SCAN predicts that NOP (No. 24) has a calculated band gap of 5.8 eV.

DFT (r2SCAN) predicts that vanadium zirconium titanium nitride (VZr3Ti2N6) (No. 164) has a density of states within about 0.4 eV of the Fermi level of 0.479 states/eV per atom.

HISS gives CoAgTe4 (P2/m) a density of states within about 0.2 eV of the Fermi level of 0.252 states/eV per atom.

TPSSh predicts that AgGaSeTe (No. 24) (on the lattice of AgAlSeTe) has a calculated smallest direct gap of 1.094 eV.

DFT (PBEsol) predicts that strontium tungsten oxide (Sr2WO5) (No. 15) (-1.2% biaxial strain in the (001) plane) has a volume of 14 Å³/atom.

r2SCAN+D3(BJ)-ATM predicts that bismuth gallium oxide (BiGaO3) (No. 8) (at 12 GPa) has a long-wavelength refractive index (mean over directions) of 2.355.

DSH gives CdO4S (No. 63) a calculated band gap of 7.2 eV.

MN12-L predicts that cadmium zinc sulfide (CdZn2S3) (No. 119) (-1.5% biaxial strain in the (001) plane) has a calculated smallest direct gap of 1.975 eV.